First-principles data

Crystal & System & Theory & Remark & Oxygen-17 quadrupolar coupling C_Q [MHz] \\
\hline
amorphous InGaZnO4 of low density (4.75 g/cm³) & O atom (bonded to 3 In and 1 Zn; 3.85 Å from the defect) at an O vacancy holding two H (charge 0; as two H on metals; the missing O was bonded to 2 In and 1 Ga; nearest metals Ga at 1.7 Å, In at 2.0 Å, In at 2.4 Å, Ga at 3.3 Å and Zn at 3.8 Å) & HSE06 on r2SCAN geometries & such values missed their lab check; a learned potential made the glass & 1.52 \\